First-principles data

Within r2SCAN + T-matrix and Boltzmann transport, Mn incorporated on the C sublattice in 3C-SiC (No. 216) (net charge +1, 2 unpaired e⁻, Mn relaxes off-site to a V-Mn_i-like complex, 1E20 defects/cc, no scattering by free electrons or holes) (remark: this method missed its lab check on dopants that give free carriers; the defect's scattering is probably a little low; leaves out scattering by the defect's spin or reorientation; may not be converged in the phonon mesh) is found to have a lattice thermal conductivity at 300 K with defect scattering from force-constant changes only of 245 W/m-K.